[DFT (r2SCAN)] V2CrTcNiAlB4 (space group Pmm2, No. 25): crystal density = 6.57 g/cm³, energy relative to the most stable decomposition products = 56 meV/atom, cohesive energy of the solid = 5.83 eV atom⁻¹, total density of states (TDOS) at EF = 0.54 per eV per atom
[r2SCAN+U] LaMnRhO4 (space group Pnma, No. 62): crystal density = 7.03 g/cm³, energy relative to the most stable decomposition products = 164 meV/atom
[DFT (r2SCAN)] Mn3Co2Ge5 (space group P212121, No. 19): crystal density = 8.04 g/cm³, energy relative to the most stable decomposition products = 156 meV/atom, cohesive energy of the solid = 3.87 eV atom⁻¹, total density of states (TDOS) at EF = 0.48 per eV per atom
[DFT (r2SCAN)] La2Mg3Ge3 (space group R-3m, No. 166): crystal density = 4.87 g/cm³, energy relative to the most stable decomposition products = 89 meV/atom, cohesive energy of the solid = 3.69 eV atom⁻¹, total density of states (TDOS) at EF = 0.23 per eV per atom